Simulation summary

* Sc3AuC in I4/mcm, No. 140: DFT (r2SCAN) real part of the dielectric function at 633 nm 8.8, absorptive part ε2 of the complex permittivity for 633 nm light 11
* CaPdP in I41md, No. 109: DFT (r2SCAN) elastic constant C11 131 GPa, elastic constant C12 52.5 GPa, elastic constant C13 76.9 GPa, elastic constant C33 179 GPa, elastic constant C44 35.0 GPa, elastic constant C66 35.1 GPa
* ZnCrPa2O8 in C2/m, No. 12: hybrid DFT (HSE06) calculated band gap 2.25 eV
* BaSr2PbF8 in I4/mmm: DFT (r2SCAN) energy above hull (E_hull) 10 meV/atom, cohesive energy (E_coh) 5.09 eV atom⁻¹, density ρ 5.36 g/cm³, SOC-corrected formation energy -3.765 eV atom⁻¹
* Na4SnGe2S6 in C2, No. 5: r²SCAN shifted to the HSE06 gap long-wavelength refractive index 2.34, ε∞ 5.49, refractive index n (λ = 589 nm) 2.54, Δn(λ → ∞) 0.095, birefringence at 589 nm 0.206, Abbe number Vd 6.8
* Rb2Na3CuAs2 in P63/mmc: hybrid DFT (HSE06) calculated band gap 0.83 eV
* RbTlSe5 in Cm, No. 8: r²SCAN with spin–orbit coupling valence-band spin-splitting energy 0.00 meV, spin-splitting parameter α of the valence band 0.15 eV Å, conduction-band spin splitting 67 meV
* Na3ScCr2O6 in C2/m, No. 12: r²SCAN+U NN Cr–O separation 2.03 Å, NN Sc–O separation 2.10 Å, NN Na–O separation 2.32 Å